Calculated properties

With r²SCAN+rVV10, we obtain for InN$_6$Si$_2$YZn$_2$ in P1 (remark: doubtful: it includes the strain energy of another functional's geometry) an alloy formation enthalpy from the Cc parent compounds YZnSiN$_3$ and InZnSiN$_3$ of 3.286 meV/atom.